Calculated properties

At the DFT (r2SCAN) level, monoclinic Ga8Ir2Rh (space group C2/m) shows a mean imaginary part of the interband dielectric function from 800 to 2500 nm of 36.
According to DFT (r2SCAN), monoclinic FeP6Si (space group C2/m) has an interband imaginary permittivity ε″ at 0.5 eV of 0.80, an interband imaginary permittivity ε″ at 0.75 eV of 1.2, an interband imaginary permittivity ε″ at 1 eV of 2.2, an interband imaginary permittivity ε″ at 1.25 eV of 3.8, an interband imaginary permittivity ε″ at 1.5 eV of 4.3 and an interband imaginary permittivity ε″ at 2 eV of 10.
According to r2SCAN+rVV10, trigonal Bi2Mg2Ra (space group P-3m1) has a dNN(Mg–Bi) of 2.95 angstrom and a dNN(Ra–Bi) of 3.64 angstrom.
According to DFT (r2SCAN), monoclinic AuSc2Sn (space group P21/m) has an average volume per atom of 22.1 Å³ per atom.
According to DFT (r2SCAN), YbHg3 (space group P63/mmc) has a shear modulus G of 12.9 GPa, a Young's modulus (Y) of 35.7 GPa, a Poisson ratio of 0.38, a calculated density of 13.4 g cm⁻³, a K of 50.5 GPa and an elastic anisotropy (universal index) of 0.74.
According to DFT (r2SCAN), tetragonal Al2LaZn2 (space group I4/mmm) has a modulus of the zinc nuclear quadrupole coupling e²Qq/h of 0.320 MHz, a Zn NQR frequency ν_NQR (highest line) of 0.096 MHz, an Al-site Vzz of -1.93 ×10²¹ V/m², an asymmetry parameter η of the Al EFG tensor of 0.00, a modulus of the aluminum nuclear quadrupole coupling e²Qq/h of 6.83 MHz and an Al NQR frequency ν_NQR (highest line) of 2.05 MHz.
According to DFT (r2SCAN), orthorhombic Al2Au3La (space group Cmcm) has an intraband plasma frequency of 3.36 eV, an rms electron group velocity at EF of 4.51 ×10⁵ m/s, a ρ0 × λ of 21.8 ×10⁻¹⁶ Ω m², a smallest intraband plasma frequency of 2.97 eV, a highest plasma frequency ωp in any direction of 3.58 eV and a resistivity × MFP along the best axis of 18.8 ×10⁻¹⁶ Ω m².
According to DFT (r2SCAN), tetragonal H5MgRb3 (space group I4/mcm) has a ΔEf of -0.30 eV atom⁻¹.
At the DFT (r2SCAN) level, Ta4FeP (space group P4/mcc) shows a Fermi-level density of states of 0.46 per eV per atom.
According to DFT (r2SCAN), Rh3PtGa4 (space group I4/mmm) has an electronic density of states N(EF) with SO coupling of 0.56 per eV per atom.
At the DFT (r2SCAN) level, rhombohedral F7NaTl2 (space group R-3m) shows a Na-site Vzz of 0.022 ×10²¹ V/m², an asymmetry parameter η of the Na EFG tensor of 0.00, a modulus of the sodium nuclear quadrupole coupling e²Qq/h of 0.056 MHz, a Na NQR frequency ν_NQR (highest line) of 0.028 MHz, a Tl-site Vzz of -18.4 ×10²¹ V/m² and an asymmetry parameter η of the Tl EFG tensor of 0.00.
At the DFT (r2SCAN) level, NiPt4CuGa2 (space group P4/mmm) shows an unsigned on-site spin magnetic moment (Ni, w/ SOC) of 0.74 μ_B.
According to DFT (r2SCAN), tetragonal Ni2Sb2ScZr (space group I-42d) has a mean Bader atomic volume of scandium of 11.4 Å³, a mean Bader atomic volume of zirconium of 14.9 Å³, a mean Bader atomic volume of nickel of 15.9 Å³ and a mean Bader atomic volume of antimony of 27.5 Å³.
At the r2SCAN+rVV10 level, CdBi2 (space group I4/mmm) shows a volume-normalized absorption cross section of a small nanosphere in water (400–700 nm) of 19 μm²/μm³ and a volume-normalized absorption cross section of a small nanosphere in water (700–1350 nm) of 2.4 μm²/μm³.
According to r2SCAN+rVV10, trigonal CoTaTe2 (space group P3m1) has a C11 of 168 GPa, a C12 of 72.3 GPa, a C13 of 11.9 GPa, a C33 of 47.0 GPa, a C44 of 10.4 GPa and a C14 of 1.1 GPa.
At the DFT (r2SCAN) level, trigonal Ba3Bi2CaO9 (space group P-3m1) shows a mean Bader atomic volume of barium of 23.9 Å³, a mean Bader atomic volume of calcium of 10.6 Å³, a mean Bader atomic volume of bismuth of 12.1 Å³ and a mean Bader atomic volume of oxygen of 14.6 Å³.